formula & system & method & mean atomic charge of Zr from Bader analysis [e] & mean atomic charge of O from Bader analysis [e] \\
\hline
P21/c phase of ZrO₂ & clamped to the polar phase's (111) plane at +2% biaxial strain, in its own lowest orientation & r2SCAN+rVV10 & 2.68 & -1.34 \\